| formula | space group | case | theory | remark | conduction band minimum below the vacuum level [eV] |
|---|---|---|---|---|---|
| titanium tin sulfide (TiSnS4) | Cm, No. 8 | 2D form, 1-layer slab | PBE+D3(BJ) | - | 6.29 |
| ZrSnS2Se2 | Pm | sheet, 1 layer | HSE06 hybrid DFT | doubtful | 6.03 |
| cesium iodide (CsI) | - | (110)-cut slab, thickness ≈ 10 Å | DFT (PBE) | - | 1.64 |
| Li4AgCl5 | I4/mmm | (100) surface, 5.6 Å film | DFT (PBE) | - | 3.40 |